First-principles data

- free-standing HfO2 slab (parent phase: polar orthorhombic Pca21, orientation: (100), cation layers: 6), polarization along c, 1×2 supercell of 51 Å², unpassivated, 1 La on Hf sites and 1 F on O sites, dopants in the first subsurface cation layer: r2SCAN+rVV10 (remark: not checked against measurements) mean effective coordination number of La 7.6, mean bond length of La 2.412 Å, mean Bader charge of La 2.18 e, mean number of cations bound to F 3, mean bond length of F 2.270 Å, mean Bader charge of F -0.80 e